PET-OMAD-S (machine-learned potential) run on HgO (space group R3m) finished: lowest optical phonon at the zone centre (negative if imaginary) = 23.81 cm⁻¹
SevenNet-0 (machine-learned potential) run on AuBe5-type ZrNi5 (space group F-43m) finished: lowest optical phonon at the zone centre (negative if imaginary) = 83.61 cm⁻¹
HSE06+D3(BJ) run on Hf2GeS4Se2 (space group Cm) finished: lowest optical phonon at the zone centre (negative if imaginary) = 55.94 cm⁻¹
r2SCAN meta-GGA run on Ba3InO4F (space group I4/mcm) finished: lowest optical phonon at the zone centre (negative if imaginary) = -40.09 cm⁻¹
GGA-PBEsol run on ordered Mg0.2Hg0.8S0.2Te0.8 (space group I-4m2), +0.75% isotropic strain within the (001) plane finished: lowest optical phonon at the zone centre (negative if imaginary) = 14.73 cm⁻¹
r2SCAN meta-GGA run on TiGe (space group Cmcm), at the lattice parameters of ZrGe finished: lowest optical phonon at the zone centre (negative if imaginary) = 61.44 cm⁻¹
r2SCAN meta-GGA run on ordered AgIn0.5Ga0.5Se0.5Te1.5 (space group P1), external pressure of 2 GPa finished: lowest optical phonon at the zone centre (negative if imaginary) = 20.28 cm⁻¹
MACE-MPA-0 (machine-learned potential) run on BaSc2O2 (space group I4/mmm) finished: lowest optical phonon at the zone centre (negative if imaginary) = -31.24 cm⁻¹
PET-OMAD-S (machine-learned potential) run on Pd2CuSn4 (space group R-3m), external pressure of 1 GPa finished: lowest optical phonon at the zone centre (negative if imaginary) = 59.88 cm⁻¹
N12 run on MgY3O (space group Pm-3m) finished: lowest optical phonon at the zone centre (negative if imaginary) = 138.8 cm⁻¹
SevenNet-0 (machine-learned potential) run on YZnGa2 (space group P4/mmm) finished: lowest optical phonon at the zone centre (negative if imaginary) = 19.75 cm⁻¹
GGA-PBEsol run on K2PtSe2 (space group Immm) finished: lowest optical phonon at the zone centre (negative if imaginary) = 63.44 cm⁻¹, mean electronic relative permittivity = 6.285, long-wavelength refractive index (mean over directions) = 2.507
r2SCAN meta-GGA run on Sc4PSb3 (space group Cmmm) finished: lowest optical phonon at the zone centre (negative if imaginary) = 83.20 cm⁻¹
r2SCAN meta-GGA run on K2LaAgI6 (space group P-3m1) finished: lowest optical phonon at the zone centre (negative if imaginary) = -30.79 cm⁻¹, mean electronic relative permittivity = 3.490, long-wavelength refractive index (mean over directions) = 1.868, birefringence (extraordinary less ordinary index) = 0.057
PET-OMAD-S (machine-learned potential) run on ZnCd2S2Se (space group P1) finished: lowest optical phonon at the zone centre (negative if imaginary) = 20.41 cm⁻¹
r2SCAN+rVV10 run on TiMoS2Se2 (space group P-6m2) finished: lowest optical phonon at the zone centre (negative if imaginary) = 28.42 cm⁻¹
PET-OMat-S (machine-learned potential) run on Pd5Sn7 (space group I4mm), uniaxial [100] strain of -3% finished: lowest optical phonon at the zone centre (negative if imaginary) = 51.47 cm⁻¹
vdW-DF-cx run on Hf2Ni (space group I4/mcm) finished: lowest optical phonon at the zone centre (negative if imaginary) = 94.20 cm⁻¹
r2SCAN meta-GGA run on LiGePSe (space group R3m) finished: lowest optical phonon at the zone centre (negative if imaginary) = 62.17 cm⁻¹
r2SCAN meta-GGA run on Al5InAs6 (space group P-31m) finished: lowest optical phonon at the zone centre (negative if imaginary) = 47.09 cm⁻¹
WC run on V3Al (space group P4/mmm) finished: lowest optical phonon at the zone centre (negative if imaginary) = 182.2 cm⁻¹
SevenNet-l3i5 (machine-learned potential) run on CaScSe2 (space group R-3m) finished: lowest optical phonon at the zone centre (negative if imaginary) = 120.4 cm⁻¹
r2SCAN meta-GGA run on M'-type GdTaO4 finished: lowest optical phonon at the zone centre (negative if imaginary) = 106.5 cm⁻¹
r2SCAN meta-GGA run on V2MoO8 (space group Cmm2), +1% isotropic strain within the (001) plane finished: lowest optical phonon at the zone centre (negative if imaginary) = -161.6 cm⁻¹, mean electronic relative permittivity = 5.863, long-wavelength refractive index (mean over directions) = 2.421
r2SCAN meta-GGA run on Sc2TiZn (space group P4/mmm) finished: lowest optical phonon at the zone centre (negative if imaginary) = 147.4 cm⁻¹
r2SCAN+D3(BJ) run on PtSSe (space group R-3m) finished: lowest optical phonon at the zone centre (negative if imaginary) = 30.85 cm⁻¹
GGA-PBEsol run on Zr2WGe2Si4 (space group C222) finished: lowest optical phonon at the zone centre (negative if imaginary) = 105.0 cm⁻¹, electron-phonon coupling constant λ = 0.253, electrons' mean free path at 300 K = 13.17 nm
MACE-MPA-0 (machine-learned potential) run on CoRu3Ni4 (space group P4/mmm) finished: lowest optical phonon at the zone centre (negative if imaginary) = 76.29 cm⁻¹
GGA-PBEsol run on ordered Mg0.5Zn0.5O (space group P4/mmm) finished: lowest optical phonon at the zone centre (negative if imaginary) = 182.1 cm⁻¹, mean lattice thermal conductivity at 300 K = 18.02 W/(m K), lattice thermal conductivity across the c axis at 300 K = 18.05 W/(m K), lattice thermal conductivity along the c axis at 300 K = 17.95 W/(m K), mean lattice thermal conductivity at 300 K with a single isotope of each element = 18.46 W/(m K)
r2SCAN meta-GGA run on NbAs (space group I41md), -2.4% isotropic strain within the (100) plane finished: lowest optical phonon at the zone centre (negative if imaginary) = 149.8 cm⁻¹
HISS run on Al4N3P (space group Pm), +3% isotropic strain within the (001) plane finished: lowest optical phonon at the zone centre (negative if imaginary) = 184.3 cm⁻¹
r2SCAN meta-GGA run on Cu2CdGeTe4 (space group I-42m), at the lattice parameters of Cu2ZnGeTe4 finished: lowest optical phonon at the zone centre (negative if imaginary) = 38.42 cm⁻¹